Calculated properties

HSE06, on r2SCAN's cells run on cubic CaTiO3 finished: pressure derivative of the HSE06 energy gap = 12.1 meV per GPa, dE_g/d(ln V) (HSE06) = -2.35 eV
HSE06, on r2SCAN+rVV10's cells run on Dy1 O3 Rb3 (space group C2/m) (remark: 4f levels left out) finished: pressure derivative of the HSE06 energy gap = 57.4 meV per GPa, dE_g/d(ln V) (HSE06) = -1.72 eV